{"compound": "Si replacing Hf near the interface of an amorphous HfO2 layer on amorphous In3GaZn2O8", "system": "distance to interface 1 = 0.2 Å, in a-In3GaZn2O8, O coordination number 6", "method": "HSE06 hybrid DFT", "remark": "one site in one model; the glass itself may hold the carrier; includes a wider rearrangement of the stack; involves a charge at which the stack's own anions bond to each other; not converged with the cell's size; this method missed its lab check", "thermodynamic charge-state transition energy (+2/0) measured from the valence band top of amorphous In3GaZn2O8 [eV]": 0.97, "energy from the +2/0 transition level up to the amorphous In3GaZn2O8 CBM [eV]": 1.29, "thermodynamic charge-state transition energy (+2/0) measured from the valence band top of amorphous HfO2 [eV]": 1.38, "energy from the +2/0 transition level up to the amorphous HfO2 CBM [eV]": 4.17}
{"compound": "Zn replacing Al near the interface of an amorphous Al2O3 layer on amorphous In3GaZn2O8", "system": "distance to interface 2 = 2.3 Å, in a-Al2O3, O coordination number 4", "method": "HISS", "remark": "one site in one model; the same calculation in HSE06 missed its lab check", "thermodynamic charge-state transition energy (0/-1) measured from the valence band top of amorphous In3GaZn2O8 [eV]": 1.14}